| Compound | System | Theory | r_min(B–O), charge state q = -3 [angstrom] | off-center displacement of B (charge state -3) [angstrom] |
|---|---|---|---|---|
| orthorhombic MoO3 | boron on the molybdenum site | r2SCAN+rVV10 | 1.24 | 1.12 |